r2SCAN meta-GGA predicts that 4H-SiC (P63mc) with Mg on 1.56% of the Si sites (7.6×10²⁰ cm⁻³) (periodic array of neutral dopants, site beside 4 C (quasi-cubic), at the undoped r2SCAN lattice, site symmetry 3m) (remark: not checked against measurements; another form is close in energy, and other methods may prefer it) has a mean NN distance dNN of Mg of 2.102 Å, a shortest nearest-neighbour bond length at the magnesium atom of 2.099 Å, a maximum nearest-neighbour distance of Mg of 2.109 Å, a Mg displacement from the substitutional site of 0.03 Å, a magnetic moment per dopant atom of 2 Bohr magnetons and an average distance from the original host atom to its nearest neighbors before substitution of 1.885 Å.